DFT results

TASK on r2SCAN geometries run on 4H-SiC:Al (P63mc, [Al] = 3.0×10²¹ cm⁻³, 6.25% of C sites), charge-neutral periodic doping, hexagonal site bonded to 4 silicon atoms, cell fixed to the undoped r2SCAN lattice, dopant site symmetry 3m, no spin-orbit interaction (remark: not checked against measurements; another form is close in energy, and other methods may prefer it) finished: computed mean energy of the second-lowest minority-spin impurity band in the gap (above the valence band edge) = 1.64 eV, computed bottom of the second-lowest minority-spin impurity band in the gap (above the valence band edge) = 1.10 eV, computed top of the second-lowest minority-spin impurity band in the gap (above the valence band edge) = 2.95 eV, filling of the second-lowest minority-spin impurity band in the gap = 84 %, share on Al of the second-lowest minority-spin impurity band in the gap = 22 %, weight of the second-lowest minority-spin in-gap impurity band on the atoms neighboring Al = 33 %